Calculated properties

Formula & Symmetry & Case & Method & Result \\
\hline
tetragonal Zn$_{4}$Cu$_{2}$Ga & I4/mmm & on the lattice of Au4Cu2Ga & HSEsol & DOS within ~0.2 eV of E$_{F}$ 0.246 states/eV per atom \\
TiNb3 & Fm-3m & - & HSE06 & DOS within ~0.2 eV of E$_{F}$ 1.424 states/eV per atom; mean Fermi speed 5.020 10⁵ m/s \\
cubic IrGa$_{2}$ & Fm-3m & - & AM05+SOC & DOS within ~0.2 eV of E$_{F}$ 0.423 states/eV per atom; mean Fermi speed 8.421 10⁵ m/s \\
orthorhombic PtTe$_{2}$ & Pnnm & - & optB88-vdW & DOS within ~0.2 eV of E$_{F}$ 0.726 states/eV per atom \\
orthorhombic NbWO$_{4}$ & Cmmm & - & HSE06 & DOS within ~0.2 eV of E$_{F}$ 0.359 states/eV per atom \\
RhPt2Ga2 & P-3m1 & - & vdW-DF3-opt1 & DOS within ~0.2 eV of E$_{F}$ 0.218 states/eV per atom \\
orthorhombic Ti$_{2}$Al & Immm & - & r2SCAN & DOS within ~0.2 eV of E$_{F}$ 0.666 states/eV per atom; mean Fermi speed 2.637 10⁵ m/s; direction-averaged ω$_{p}$ 3.206 eV; orientationally averaged ρλ figure of merit 19.94 10⁻¹⁶ Ω m² \\
rhombohedral Hf$_{3}$S$_{2}$SeTe$_{3}$ & R3 & -2% biaxial strain in the (0001) plane & HSE06+D3(BJ) & DOS within ~0.2 eV of E$_{F}$ 0.127 states/eV per atom; E(ε) − E(0) 7.852 meV per atom; average of the two in-plane principal stresses (tension taken as positive) -2.471 GPa \\
cubic AuIn$_{2}$ & Fm-3m & -1.6% uniaxial strain along [111] & r2SCAN+SOC & DOS within ~0.2 eV of E$_{F}$ 0.324 states/eV per atom; mean Fermi speed 11.51 10⁵ m/s; E(ε) − E(0) 0.715 meV per atom; uniaxial stress σ (positive in tension) -0.933 GPa \\
L12 ZrAl$_{3}$ & - & at 3 GPa & r2SCAN+SOC & DOS within ~0.2 eV of E$_{F}$ 0.425 states/eV per atom; mean Fermi speed 7.508 10⁵ m/s \\
CsBiN & C2/m & - & r2SCAN+SOC & DOS within ~0.2 eV of E$_{F}$ 0.547 states/eV per atom \\
tetragonal InSn & P4/mmm & - & PBEsol & DOS within ~0.2 eV of E$_{F}$ 0.554 states/eV per atom; direction-averaged ω$_{p}$ 9.896 eV; in-plane Drude plasma frequency 10.28 eV; intraband plasma frequency ω$_{p}$ (E ∥ c) 9.089 eV; orientationally averaged ρλ figure of merit 7.266 10⁻¹⁶ Ω m²; in-plane ρ$_{0}$ × λ (⊥ c) 6.865 10⁻¹⁶ Ω m² \\